We ran HSE06 on r²SCAN+rVV10 geometries on Ge-doped antipolar orthorhombic Pbca ZrO₂ with 6.25% of the cation sites occupied by Ge (-3% biaxial strain relative to the polar phase's (001) plane, lowest-energy orientation for this phase, one Zr₃₀Ge₂O₆₄ SQS cell) (remark: not checked against measurements) and found that its calculated band-gap energy (counting any defect levels) is 4.91 eV.

We ran HSE06 on r²SCAN+rVV10 geometries on lanthanum-doped wurtzite AlN (16.7% of cation sites) with dopants only in alternate basal planes (no applied stress or strain, modeled with an Al₄₀La₈N₄₈ cell) (remark: this method missed its lab check) and found that its calculated band-gap energy (counting any defect levels) is 3.19 eV.

We ran r²SCAN on rock salt GaN with Ca on 4.17% of the cation sites and Ti on 4.17% of the cation sites (stress-free, one quasi-random Ga44Ca2Ti2N48 cell) (remark: the same calculation in HSE06 missed its lab check) and found that its calculated band-gap energy (counting any defect levels) is 1.20 eV.

We ran DFT-LDA on wurtzite GaN with 16.7% B on the cation sublattice ((0001) film, in-plane biaxial strain +2%, a single quasi-random Ga₄₀B₈N₄₈ configuration) (remark: the same calculation in HSE06 missed its lab check) and found that its calculated band-gap energy (counting any defect levels) is 2.02 eV.

When rutile TiO₂ with 5 Ti replaced by Ge in a supercell of 8 formula units (one quasi-random cell, stress-free, space group Immm) is calculated with HSE06 on r²SCAN+rVV10 geometries (remark: not checked against measurements), the calculated band-gap energy is 3.42 eV.

We ran HSE06 on r²SCAN+rVV10 geometries on brookite TiO2 with 4 Al for Ti and 4 Sb for Ti in 8 formula units (lowest arrangement found, stress-free, space group Pca21) (remark: not checked against measurements; the brookite cell's phonons weren't tested) and found that its calculated band-gap energy is 4.28 eV.

When In/Sb co-substituted anatase TiO₂ with 2 In and 2 Sb on the Ti sublattice per 8 f.u. (most stable configuration found, fully relaxed cell, P2221 symmetry) is calculated with HSE06 on r²SCAN+rVV10 geometries (remark: not checked against measurements), the calculated band-gap energy is 4.48 eV.

When B1-phase ZnO with Mg occupying 41.7% of cation sites (fully relaxed Zn₂₈Mg₂₀O₄₈ supercell, one special quasi-random structure) is calculated with r²SCAN (remark: the same calculation in HSE06 missed its lab check), the calculated band-gap energy (counting any defect levels) is 2.56 eV.

We ran HSE06 on r²SCAN+rVV10 geometries on Al-substituted rutile TiO₂ (8-f.u. supercell, 2 Al_Ti, 1 oxygen vacancy) (lowest-energy config. found, fully strained (101) epi film on MoO₂, SG P1) (remark: not checked against measurements) and found that its calculated band-gap energy is 3.85 eV.

When perovskite SrTiO3 with 7 Ba for Sr in 8 formula units (one quasi-random cell, stress-free, space group R3m) is calculated with DD-PBE0 on r²SCAN+rVV10 geometries (remark: not checked against measurements), the calculated band-gap energy is 3.80 eV.

We ran GGA-PBEsol on wurtzite GaN with 33.3% Gd on the cation sublattice ((0001) film, in-plane biaxial strain 0%, a single quasi-random Ga₃₂Gd₁₆N₄₈ configuration) (remark: the same calculation in HSE06 missed its lab check; 4f levels left out) and found that its calculated band-gap energy (counting any defect levels) is 1.67 eV.

We ran GGA-PBEsol on O-deficient monoclinic Hf₀.₇₅Zr₀.₂₅O₂ (P21/c) with 1.56% of O sites vacant and uncompensated (fully relaxed Hf₂₄Zr₈O₆₃ supercell, one special quasi-random structure) (remark: not checked against measurements) and found that its calculated band-gap energy (counting any defect levels) is 1.39 eV.

We ran HSE06 on r²SCAN+rVV10 geometries on the 16-formula-unit anatase TiO₂ cell containing 1 Sc_Ti and 1 F_O (most stable arrangement identified, unstressed, Pmm2 (No. 25)) (remark: not checked against measurements) and found that its calculated band-gap energy is 3.73 eV.

When polar o-Hf₀.₅Zr₀.₅O₂ with 6.25% of the cations replaced by Ce (-3% biaxial strain relative to the polar phase's (111) plane, lowest-energy orientation for this phase, one Hf₁₅Zr₁₅Ce₂O₆₄ SQS cell) is calculated with r²SCAN (remark: not checked against measurements), the calculated band-gap energy (counting any defect levels) is 2.46 eV.

When rock salt Ga0.75Sc0.25N with In on 2.08% of the cation sites (stress-free, one quasi-random Ga35Sc12InN48 cell) is calculated with r²SCAN (remark: the same calculation in HSE06 missed its lab check), the calculated band-gap energy (counting any defect levels) is 1.94 eV.

When La-substituted rutile TiO₂ (8-f.u. supercell, 2 La_Ti, 1 oxygen vacancy) (lowest-energy config. found, (001) film, ε_biaxial = -2%, SG P1) is calculated with HSE06 on r²SCAN+rVV10 geometries (remark: not checked against measurements; the rutile cell is partly reconstructed), the calculated band-gap energy is 4.42 eV.

When LaYbO₃ with the ilmenite structure (unstressed R3̄ structure) is calculated with HSE06 on r²SCAN+rVV10 geometries (remark: not checked against measurements; the ilmenite-type cell's phonons weren't tested; 4f levels left out), the calculated band-gap energy is 5.50 eV.

When polar orthorhombic (Pca21) HfO₂ with Al on 6.25% of the cation sites and compensating vacancies on 1.56% of the O sites (-1% biaxial strain relative to the polar phase's (001) plane, lowest-energy orientation for this phase, one Hf₃₀Al₂O₆₃ SQS cell) is calculated with HSE06 on r²SCAN+rVV10 geometries (remark: not checked against measurements), the calculated band-gap energy (counting any defect levels) is 5.45 eV.

When a 180° domain wall on the (100) plane of Pca2_1 ZrO₂ (with the tetragonal pattern reversed and the polar layers in register, at -2% biaxial strain across the polar axis) is calculated with r²SCAN+rVV10 (remark: not checked against measurements), the calculated band-gap energy (of a single domain, on the supercell's k-mesh) is 4.37 eV, the calculated band-gap energy (with the walls, on the supercell's k-mesh) is 4.19 eV, the valence-band edge shift with respect to the single domain is 0.11 eV and the CBM relative to the single-domain CBM is -0.08 eV.

We ran r²SCAN+rVV10 on polar orthorhombic (Pca21) Hf₀.₅Zr₀.₅O₂ with Dy on 18.8% of the cation sites and compensating vacancies on 4.69% of the O sites (fully relaxed Hf₁₃Zr₁₃Dy₆O₆₁ supercell, one special quasi-random structure) (remark: not checked against measurements; the polar phase is strongly distorted; a more distorted form of the stress-free polar phase is lower; 4f levels left out) and found that its calculated band-gap energy (counting any defect levels) is 4.22 eV.

We ran DD-PBE0 on r²SCAN+rVV10 geometries on the 16-formula-unit anatase TiO₂ cell containing 1 Sr_Ti and 2 F_O (most stable configuration found, cell and ions fully relaxed, P4̄m2 symmetry) (remark: not checked against measurements) and found that its calculated band-gap energy is 3.64 eV.

When N-doped tetragonal (P42/nmc) Hf₀.₅Zr₀.₅O₂ with N on 6.25% of anion sites and charge-compensating O vacancies on 3.12% of O sites (fully relaxed Hf₁₆Zr₁₆O₅₈N₄ supercell, one special quasi-random structure) is calculated with DFT-LDA (remark: not checked against measurements), the calculated band-gap energy (counting any defect levels) is 3.47 eV.

We ran r²SCAN+rVV10 on the rutile polymorph of TiO₂ (coherent (111) epitaxy on IrO₂, no misfit relaxation, film symmetry C2/m) (remark: not checked against measurements; its symmetry isn't settled) and found that its calculated band-gap energy is 2.26 eV.

When Zn and Zr co-doped wurtzite AlN (8.33% and 8.33% of cation sites, respectively) (0 GPa, one Al₄₀Zn₄Zr₄N₄₈ quasirandom supercell, spatially uniform +P to −P switching through P6_3/mmc) is calculated with HSE06 on r²SCAN+rVV10 geometries, the calculated band-gap energy (at the transition state) is 3.17 eV.